Computed values

Calculations on GaCuPCl [I2<sub>1</sub>2<sub>1</sub>2<sub>1</sub>] (-1.5% (001) biaxial strain) with PBE yield a volume per atom of 21 A^3/atom.

With PBE, we obtain for LaSc<sub>3</sub>O<sub>6</sub> [R3] a lowest optical-branch frequency at the BZ center (negative for an imaginary mode) of 112.4 cm⁻¹.